First-principles data

Formula; Space group; System; Theory; Remark; Result
amorphous AlF3 (a-AlF3); -; top Al atom (originally bonded to 5 F) carrying 2 PMe3, 1.39 nm² supercell; r2SCAN+rVV10; "a state may be metastable; one site of one small amorphous model"; "Bader charge of the Al atom 2.55 e; sum of the Bader charges of the ligands 0.24 e; Δz of the Al atom (positive outward) 0.13 Å; smallest bond length linking the aluminum atom to the surface 1.78 Å; Nb(Al–surface), remaining 4"
gas-phase dissociative electron attachment e⁻ + SiCl(OMe)3 → Si(OMe)3⁻ + Cl; -; -; B2GP-PLYP-D3(BJ)//ωB97X-D3(BJ); not checked against measurements; thermodynamic energy threshold E_thr at 0 K 3.81 eV
surface step CHCHCHCHCC* + O* → CHCCHCHCC* + OH* on the (110) face of molybdenum; -; -; rev-vdW-DF2; a lower path, on which other bonds change too, may exist; "transition-state C–H bond length for the bond being broken 1.46 Å; H-O bond length in the transition state (forming bond) 1.28 Å; ν_imag of the transition state (magnitude, slab frozen) 1461 cm-1; q_Bader(ads) at the TS -3.16 e; E_ZPE(TS) − E_ZPE(IS) -0.11 eV"
CH3N(CH3)CH2CHN(CH)CH3 on the mixed aluminum/cobalt-terminated CoAl (110) surface; -; -; rev-vdW-DF2; -; "shortest C-Co distance (adsorbate C, surface Co) 1.84 Å; shortest N-Al distance (adsorbate N, surface Al) 2.19 Å; largest C-N bond length inside the adsorbate 1.49 Å; d(C–C) in the adsorbate 1.54 Å"
low-density amorphous structure of InGaZnO4 at 5.24 grams per cubic centimetre; -; "O atom (bonded to 1 In, 1 Ga and 1 Zn; 3.26 Å from the defect) at an O vacancy (charge 0; the missing O was bonded to 1 In, 1 Ga and 2 Zn; nearest metals Ga at 1.5 Å, In at 1.9 Å, Zn at 2.4 Å, Zn at 2.5 Å and Zn at 3.6 Å)"; r²SCAN; "not checked against measurements; a learned potential made the glass; with the core hole its sign may differ"; "O 1s binding energy shift in the initial-state approximation, relative to the O mean in the pristine film -0.17 eV; initial-state ΔBE(O 1s) vs. the same atom without the defect 0.00 eV"
4H-SiC; -; nitrogen at an interstitial site; DD-RSH-CAM; "a lower state may be missing; a charge may not be stable; this method missed its lab check"; maximum stable charge state, q_max 2 e
cubic Y2O3; Ia-3; La on Y's site, on the 8a site with 6 O neighbours at a mean 2.28 Å; DD-RSH-CAM; "less sure for a partly filled d or f shell; a charge may not be stable; the carriers may be the host's own; the host's gap may be too wide"; "(1-/2-) thermodynamic transition level above the valence band edge 6.92 eV; (1-/2-) thermodynamic transition level below the conduction band edge 0.16 eV"
H/Si(001)-(2×1), H-covered everywhere but the reaction site; -; "reaction Cl* + H* → HCl(g) (recombinative desorption; both atoms leave one Si atom) with both atoms from the first of two neighbouring top atoms that aren't dimerised (SiH-Cl and SiH-H), 2.36 nm² supercell"; rev-vdW-DF2//r2SCAN+rVV10; not checked against measurements; "reaction energy ΔEr to the isolated products 2.24 eV; energy change of reaction up to the adsorbed products 1.97 eV; ΔE_des of the gaseous product 0.27 eV"
orthorhombic HfO2; Pca21; hydrogen at an interstitial site, charge 0, spin 1/2, about C1 symmetry, nucleus: O with 4 Hf at 2.11 to 2.27 Å, 2.62 Å from the atom with the most spin; DD-PBE0 on HSE06 geometries; "this charge is never the stable one; the electron may be partly the host's own; the sign means little, as η is near 1"; e²qQ/h for ¹⁷O -1.17 MHz
cubic Ir; Fm-3m; unsupported (110) film with a thickness of 0.68 nm, made, slab of 5 atomic layers, ordered Cl adlayer (9.5 atoms/nm²) on the top surface; PBEsol + non-self-consistent spin-orbit coupling on rescaled r2SCAN geometries; functionals differ widely on its moments; N(EF) per atom of the conductor 1.45 states/(eV atom)
the reaction RhCl(CO)2* → Rh(CO)2* + Cl* on Rh(111) precovered with 9.9 O per nm²; -; 1.01 nm² cell; harmonic transition-state theory on r2SCAN+rVV10//rev-vdW-DF2; "the same calculation in rev-vdW-DF2 missed its lab check on clean surfaces' barriers; the layer rearranges into a higher form than its reference, and a lower one may exist; the search may have missed a lower arrangement of the layer; the slab's lower magnetic state isn't used"; "200 °C forward rate constant, log10(k/s⁻¹) 5.9; 300 °C forward rate constant, log10(k/s⁻¹) 7.1; 400 °C forward rate constant, log10(k/s⁻¹) 8.0; log10 of the reverse rate constant in s⁻¹ at 300 °C, per site at unit coverages 11.4; log10(reaction probability per collision from the gas) at 300 °C, site blocking by the layer ignored 0.0"
reaction Pd(OAc)(g) → Pd(g) + OAc(g); -; -; r2SCAN-D4//ωB97X-D3(BJ); not checked against measurements; bond dissociation energy (BDE) at 0 K 3.01 eV
an interstitial N2 molecule in amorphous In-Ga oxide (In:Ga = 1:5); -; at a site beside a void where it rests at charge 0 as an N2 molecule, with N bonded to no metal, and N bonded to no metal, Fermi level at the conduction band minimum, against N2 gas; HSE06; "a learned potential made the glass; not checked against measurements; without dispersion; one site in one model"; defect formation energy E^f[X^q] for q = 0 1.54 eV
a-SiO2 slab with 4.1 surface OH per nm²; -; "bis(ethylcyclopentadienyl)ruthenium adsorbed on a full inhibitor layer of acetic acid (bound by AcOH + OH* → C2H3O2* + H2O; 3.4 per nm²), surface cell area 1.45 nm²"; transition-state theory on ωB97M-V//r2SCAN+rVV10; "not checked against measurements; one patch of a glass that a learned potential made; the slab has a lower form; with estimated vibrations"; "Arrhenius activation energy of molecular desorption at 250 °C 0.81 eV; lg(k_des/s⁻¹), molecular desorption, T = 150 °C 8.5; lg(k_des/s⁻¹), molecular desorption, T = 250 °C 10.4; lg(k_des/s⁻¹), molecular desorption, T = 350 °C 11.7"
gas-phase reaction Ca(OAc)2 → Ca(OAc) + OAc; -; -; ωB97M-V//PBE0-D3(BJ); not checked against measurements; "bond strength as the dissociation enthalpy at T = 298 K 562.9 kJ/mol; reaction Gibbs free energy at 298 K and 1 bar 510 kJ/mol; reaction Gibbs free energy at 500 K and 1 bar 471 kJ/mol; reaction Gibbs free energy at 700 K and 1 bar 433 kJ/mol"
rutile GeO2; P42/mnm; zinc at an interstitial site, using elemental reference phases for the atomic chemical potentials; rev-vdW-DF2 with HSE06 band edges; "a lower state may be missing; not checked against measurements"; "defect formation energy with EF halfway between the VBM and CBM 1.69 eV; stable charge state q at midgap EF 2 e"
TiN(100) (clean surface); -; "bis(cyclopentadienyl)ruthenium adsorbed on a full inhibitor layer of acetic acid (bound by AcOH → C2H3O2* + ½ H2; 5.6 per nm²), surface cell area 1.78 nm²"; r2SCAN+rVV10; -; "d(Ru_mol···H_inh), shortest 3.01 Å; Δz of the precursor's Ru from the undisturbed layer's top heavy atom, positive above it 2.7 Å; adsorbate net charge from Bader analysis 0.02 e"
Rh on Ta's site in amorphous Ru37Ta37N26; -; mean over sites; PBEsol on r2SCAN geometries; "not checked against measurements; a learned potential made the glass; only 2 sites gave a value; sites were chosen for an easy hop of the host's atom"; "defect-pair binding energy with a neighbouring V_Ta (positive: attractive, negative: repulsive) -0.29 eV; Em into a neighbouring V_Ta 0.96 eV; activation energy of the vacancy hop relative to that of Ta itself (difference in barriers minus vacancy binding) -0.31 eV"
CHNH on the mixed aluminum/nickel-terminated NiAl (110) surface; -; -; rev-vdW-DF2; -; "shortest C-Ni distance (adsorbate C, surface Ni) 1.96 Å; shortest C-Al distance (adsorbate C, surface Al) 2.25 Å; shortest N-Al distance (adsorbate N, surface Al) 1.92 Å; shortest N-Ni distance (adsorbate N, surface Ni) 2.03 Å; intramolecular C–H bond length of the adsorbed species 1.11 Å; intramolecular C–N bond length of the adsorbed species 1.39 Å"
wurtzite GaN co-doped with Zn (16.7% of cation sites) and Zr (16.7% of cation sites); -; fully relaxed Ga32Zn8Zr8N48 supercell, one special quasi-random structure; LDA; the same calculation in r2SCAN+rVV10 missed its lab check; "ε∞ (E ⊥ c) 6.58; εzz^∞ (z ∥ c) 6.76"
hexafluorobutadiene adsorbed on bare Si0.5Ge0.5(100), with buckled dimers (p(2×2)); -; 0.82 intact molecules per nm²; RPBE-D3//r2SCAN+rVV10; "the same calculation in r2SCAN+rVV10 missed its lab check; one random arrangement of the alloy"; E_ads (negative for stable adsorption) -1.86 eV
dissociation of adsorbed MoO2(NH2)Br into adsorbed MoO2(NH)Br and H on Mo/N-terminated β-Mo2N(001); -; -; harmonic transition-state theory on optB88-vdW//rev-vdW-DF2; the same calculation in rev-vdW-DF2 missed its lab check on barriers; "200 °C forward rate constant, log10(k/s⁻¹) -1.4; 300 °C forward rate constant, log10(k/s⁻¹) 1.2; 400 °C forward rate constant, log10(k/s⁻¹) 3.0"
breaking of the Si-O bond in a cluster model of SiO2, Si(OH)F2-OSiH3, on reaction with H2F3⁻ in the aqueous phase; -; microsolvated by 3 extra waters, 1 mol/L etchant, associative route; ωB97M-V/SMD//B3LYP-D4; this method missed its lab check; "Gibbs free energy change for forming the third intermediate (adduct) from the isolated reactants at 25 °C -29.5 kJ/mol; ΔG for forming the fourth intermediate, an adduct, from the isolated reactants at 25 °C -27.4 kJ/mol; Gibbs energy of the fifth transition state relative to the separated reactants (Si-O breaks and H transfer, 25 °C) -2.2 kJ/mol; ΔG(separated reactants → product complex) at 25 °C -53.0 kJ/mol"
polar orthorhombic (Pca21) ZrO2 with Zn on 3.12% of the cation sites and Mo on 3.12% of the cation sites; -; zero stress, single Zr30ZnMoO64 SQS, single domain, axis 1 ∥ long axis, axis 3 ∥ P (fluorite reference); r²SCAN; not checked against measurements; "stiffness matrix element C11 268 GPa; stiffness matrix element C22 354 GPa; stiffness matrix element C33 357 GPa; stiffness matrix element C23 109 GPa; stiffness matrix element C13 68 GPa; stiffness matrix element C12 92 GPa"
one Ir atom on free-standing monolayer 1H-MoS2 with one S vacancy in the upper face; -; where it lands from below; r2SCAN+rVV10; -; "QB(Ir) 0.21 e; Ir magnetic moment (Hirshfeld) 0.62 Bohr magnetons; total magnetization 1 Bohr magnetons; r_min(Ir–S) 2.20 Å; r_min(Ir–Mo) 2.66 Å"
cleavage of the Ge-H bond in GeH(GeH3)2-H (Ge cluster model) by aqueous HF2⁻; -; no further explicit waters, etchant at 1 mol/L, direct path with no adduct; r2SCAN-D4/SMD//B3LYP-D4; "this method missed its lab check; with so few waters the separated reactants lie too high, so the etchant seems too reactive"; "ΔG(separated reactants → reactant complex) at 25 °C 23.6 kJ/mol; free energy change at 25 °C from the separate reactants to the transition state for Ge-F bond making, Ge-H bond breaking and H transfer 111.3 kJ/mol; ΔG(separated reactants → product complex) at 25 °C 18.5 kJ/mol"
gas-phase dissociative ionization e⁻ + Se(iPr)2 → Se(iPr)⁺ + iPr + 2 e⁻; -; -; B2GP-PLYP-D3(BJ)//ωB97X-D3(BJ); not checked against measurements; thermodynamic energy threshold E_thr at 0 K 10.99 eV
amorphous Si3N4 with surface densities of 4.3 NH2 and 4.3 NH per nm²; -; "tetrakis(tert-butoxo)hafnium adsorbed on a full inhibitor layer of acetylacetone (enol) (bound by Hacac + NH2* → C5H7O2* + NH3; 3.4 per nm²), less one molecule per cell,, surface cell area 1.16 nm²"; transition-state theory on r2SCAN+rVV10; "not checked against measurements; crowded by its periodic images; one patch of a glass that a learned potential made; the slab has a lower form; with estimated vibrations"; "Arrhenius activation energy of molecular desorption at 250 °C 1.43 eV; log10 of the pre-exponential factor for molecular desorption in s⁻¹ at 250 °C 23.9; lg(k_des/s⁻¹), molecular desorption, T = 150 °C 6.9; lg(k_des/s⁻¹), molecular desorption, T = 250 °C 10.1; lg(k_des/s⁻¹), molecular desorption, T = 350 °C 12.3"
antipolar orthorhombic (Pbca) HfO2 with Ge on 18.8% of the cation sites; -; stress-free, one quasi-random Hf26Ge6O64 cell; r²SCAN; not checked against measurements; "shortest edge length of the pseudo-cubic unit cell 4.979 Å; middle pseudocubic lattice parameter 5.039 Å; maximum pseudocubic lattice parameter 5.181 Å"
anatase TiO2; -; nitrogen–nitrogen complex (N_O–N_O), energetically preferred configuration in each charge state; HSE06; not checked against measurements; "ΔEf (q = +4, EF = E_VBM) at a hydrostatic volume change ΔV/V0 = -1.5% 338 meV; formation energy at -2% (001) biaxial strain relative to the unstrained crystal, charge state +4, Fermi level at the valence band maximum 232 meV; formation enthalpy change of the defect in charge state +4 with uniaxial loading along [100] to -1% strain, preferred orientation, Fermi energy at the valence-band edge 46 meV"
otherwise H-terminated Ge(110); -; reaction SbH3(g) → SbH2* + H* (dissociative adsorption) at two bonded surface atoms (bare Ge and bare Ge), 1.36 nm² supercell; HSE06-D3(BJ)//r2SCAN+rVV10 with a CCSD(T) cluster correction; r2SCAN+rVV10 missed its lab check on barriers; "activation barrier relative to the adsorbed state 0.70 eV; transition state energy with respect to the isolated reactants -0.08 eV; reverse activation energy 2.18 eV"
adsorbed MoCl5 + adsorbed H → adsorbed MoCl4 + adsorbed HCl on Si-terminated tetragonal MoSi2(112); -; -; harmonic transition-state theory on rev-vdW-DF2; "this method missed its lab check on barriers; only an estimate, as no saddle converged"; "log10(kf/s⁻¹) at 200 °C, per site at unit coverages -6.1; log10(kf/s⁻¹) at 300 °C, per site at unit coverages -2.6; log10(kf/s⁻¹) at 400 °C, per site at unit coverages -0.1; log10 of the reverse rate constant in s⁻¹ at 300 °C, per site at unit coverages 5.8"